{"formula": "amorphous In-Ga-Zn oxide (In:Ga:Zn = 10:1:1)", "case": "O atom (bonded to 4 In; 3.58 Å from the defect) at an O vacancy (charge 0; the missing O was bonded to 4 In; nearest metals In at 1.7 Å, In at 2.3 Å, In at 2.6 Å, In at 2.7 Å and Ga at 3.4 Å)", "xc": "LAK on r2SCAN geometries", "remark": "such values missed their lab check; a learned potential made the glass; it may ionize in a larger cell", "¹⁷O QCC (C_Q) [MHz]": 2.20}
{"formula": "Si at the Σ3 (112)[1-10] symmetric tilt grain boundary in fcc Al", "case": "substituting for Al, 1.28 solute atoms per nm²", "xc": "LAK + Landauer transport", "remark": "the same calculation in r2SCAN missed its lab check on pure metals' clean boundaries; the solute changed the boundary's structure; may not be converged", "solute-induced increase in specific grain boundary resistance [fΩ m²]": -0.024, "resistance-area product [fΩ m²]": 0.327, "mean electron reflection probability [%]": 31.2, "specific Landauer conductance (per unit area) [×10¹⁵ S/m²]": 0.9551}
{"formula": "O-site F dopant in low-density a-InGaZnO₄ (5.53 g/cc)", "case": "charge +1, as a fluoride ion, with F bonded to Ga at 1.88 Å, Zn at 2.04 Å, In at 2.35 Å", "xc": "r2SCAN meta-GGA", "remark": "a learned potential made the glass", "highest harmonic wavenumber of the defect with the host atoms frozen [cm^-1]": 479, "net charge on that F (Bader partitioning) [e]": -0.80}
{"formula": "gaseous RhOCl(PF3)", "xc": "ωB97M-V//ωB97X-D3(BJ)", "spin multiplicity of the ground state": 3}
{"formula": "α-cristobalite SiO2(101) with 4.9 single silanols per nm²", "case": "etch step (*O)3Si(OCH3) + HF(g) + H2O(g) → (*O)2SiF(OCH3) + *OH + H2O(g) (HF breaking the Si-O back bond, with H2O as the proton's relay), 1.63 nm² cell", "xc": "r2SCAN+rVV10", "position of the slab's highest filled level prior to reaction, with the vacuum level set to zero [eV]": -7.68, "lowest unoccupied orbital energy of the initial slab on the absolute vacuum scale [eV]": -1.42, "highest occupied energy level of the slab relative to vacuum after the reaction step and removal of any gaseous product [eV]": -7.78, "lowest unoccupied energy level of the slab relative to vacuum after the reaction step and removal of any gaseous product [eV]": -1.30}
{"formula": "gaseous Ir(thd)(CO)", "case": "name: carbonyl(2,2,6,6-tetramethyl-3,5-heptanedionato)iridium", "xc": "ωB97M-V//ωB97X-D3(BJ)", "energy change on structural relaxation of the cation after vertical ionization [eV]": -0.16, "energy change of the anion on relaxation from the neutral geometry [eV]": -0.45}
{"formula": "W", "sg": "Pm-3n", "case": "H–vacancy complex, minimum-energy V_W site, H neighbors: 4 W", "xc": "r2SCAN meta-GGA", "remark": "rough, from a coarse k-mesh", "relaxation volume ΔV_rel [Å^3]": -5.1}
{"formula": "Si", "case": "vanadium on a lattice site, μ_tot(q = 0) = 1 μB, μ_tot(q = -1) = 2 μB", "xc": "HSE06 hybrid DFT", "remark": "the spin is unsure; such values missed their lab check", "emission FWHM at 0 K for electron capture in charge state 0 [eV]": 0.07, "emission linewidth at 0 K for hole capture by the -1 charge state [eV]": 0.07}
{"formula": "interface model of orthorhombic Hf₀.₅Zr₀.₅O₂(100) on a-SiO₂", "case": "Si atom (bonded to 3 O at 1.64 to 1.65 Å and 1 Si at 2.41 Å; 1.4 Å from the defect's centre; 0.8 Å into the amorphous SiO2 from the interface) at an O vacancy (charge 0; 2.1 Å into the amorphous SiO2 from the interface) in a stack", "xc": "HSE06 hybrid DFT", "remark": "one small model of the interface; the alloy is an ordered stand-in", "IAO atomic charge of silicon in the electronic ground state [e]": 1.28}
{"formula": "SiHOCH(CH₂N(CH₃)₂)(CH₃) on a δ-Ni₂Si(100) surface with an outermost Ni layer (Miller indices for b < a < c)", "xc": "RPBE//rev-vdW-DF2", "remark": "the same calculation in rev-vdW-DF2 missed its lab check", "ΔE_form against gas-phase CH₄, NH₃, H₂O, SiH₄ and H₂ [eV]": 4.40}
{"formula": "reaction Ru(Cp)* + H* → Ru* + CpH* on Ru/Si-terminated CsCl-type RuSi(110)", "xc": "optB88-vdW//rev-vdW-DF2", "remark": "the same calculation in rev-vdW-DF2 missed its lab check; the saddle is only one stage's, and another may be higher; DFT didn't follow the whole path", "E_TS − E_IS, with the reactants adsorbed separately as the initial state [eV]": 2.76}
{"formula": "the reaction Mo((CH3)3CN)* → Mo* + (CH3)3CN* on Si-terminated Mo5Si3(110)", "xc": "optB88-vdW//rev-vdW-DF2", "remark": "the same calculation in rev-vdW-DF2 missed its lab check; the saddle has no imaginary mode on a rigid slab", "E_TS − E_IS, with the adsorbed reactant as initial state [eV]": 1.42}